Simulation summary

an O vacancy near the interface of Al2O3 on Al0.25Ga0.75N(0001), 2.9 Å into the amorphous Al2O3 from interface 2, the N face, (000-1), of Al0.25Ga0.75N against Al2O3, at a site bonded to 3 Al
functional: HSE06
remark: one site in one model; a metastable level; this method missed its lab check
defect level above the Al0.25Ga0.75N VBM for a change of charge from +1 to 0 with atoms frozen in the initial-state geometry: 2.93 eV
lattice relaxation energy following the vertical +1 → 0 transition: 1.36 eV
defect level above the Al0.25Ga0.75N VBM for a change of charge from 0 to +1 with atoms frozen in the initial-state geometry: 0.29 eV
lattice relaxation energy following the vertical 0 → +1 transition: 1.28 eV
total mass-weighted displacement, +1/0: 1.8 amu^½ Å

N vacancy near the Si3N4/polar-Al0.25Ga0.75N interfaces, Al0.25Ga0.75N(000-1)/a-Si3N4, N face, interface 2, 2.3 Å into a-Si3N4, site coordinated by 3 Si
functional: HSE06
remark: one site in one model; a metastable level; the defect moves or rebonds away from this site; a nearby site is lower; a lower state of another sort isn't counted; not converged with the cell's size; this method missed its lab check; includes rebonding
defect level above the Al0.25Ga0.75N VBM for a change of charge from +1 to +2 with atoms frozen in the initial-state geometry: 0.47 eV
total mass-weighted displacement, +2/+1: 6.8 amu^½ Å

a Ga dangling bond (backed by three N) near the interface of SiO2 on the polar faces of Al0.25Ga0.75N, 0.5 Å into the Al0.25Ga0.75N from interface 1, the metal face, (0001), of Al0.25Ga0.75N against SiO2
functional: HSE06
remark: one site in one model; this method failed its lab check on Si and SiC
defect level above the Al0.25Ga0.75N VBM for a change of charge from 0 to -1 with atoms frozen in the initial-state geometry: 4.27 eV
lattice relaxation energy following the vertical 0 → -1 transition: 0.60 eV
defect level above the Al0.25Ga0.75N VBM for a change of charge from -1 to 0 with atoms frozen in the initial-state geometry: 2.59 eV
lattice relaxation energy following the vertical -1 → 0 transition: 1.08 eV
total mass-weighted displacement, 0/-1: 3.6 amu^½ Å